Task: estimate the r2SCAN result for Gd2Mn2O7 [C2/m] (-3.6% uniaxial strain along [100]).
Answer: calculated band-gap energy 0.00 eV

Q: What does HSE12s give for rhombohedral Cd₆Co [R-3]?
A: The calculated band-gap energy is 0.00 eV.